Computed values

LAK on r2SCAN geometries predicts that a Zn atom (bonded to 4 O; 3.65 Å from the defect) at interstitial H (charge +1; as a hydroxyl; nearest metals Ga at 2.4 Å, Ga at 2.5 Å, Ga at 2.9 Å, Ga at 3.0 Å and Ga at 3.0 Å) in amorphous Ga-Zn oxide (Ga:Zn = 5:1) (remark: such values missed their lab check; a learned potential made the glass) has a ⁶⁷Zn quadrupole coupling C_Q (eQV_zz/h) of -20.8 MHz. HSE06 on r2SCAN geometries gives a Zn atom (bonded to 4 O; 3.59 Å from the defect) at an O vacancy holding one H (charge +1; as H on metal; the missing O was bonded to 3 In; nearest metals In at 2.0 Å, In at 2.0 Å, In at 2.2 Å, Zn at 3.3 Å and In at 3.6 Å) in In-Zn-O in the amorphous phase (In:Zn at. ratio 5:1) (remark: such values missed their lab check; a learned potential made the glass) a ⁶⁷Zn quadrupole coupling C_Q (eQV_zz/h) of 37.8 MHz.